DFT results

rev-vdW-DF2 gives RhCl3* on Al/Rh-terminated RhAl(110) precovered with 5.9 Cl*/nm² (lateral cell area: 1.01 nm²) (remark: an adsorbed state may be short-lived) a shortest bond from adsorbate Rh to surface Al of 2.41 Å, a shortest bond from adsorbate Rh to surface Rh of 2.83 Å, a shortest bond from adsorbate Cl to surface Rh of 2.44 Å, a shortest bond from adsorbate Cl to surface Al of 2.68 Å and a longest Rh-Cl bond length within the adsorbate of 2.47 Å.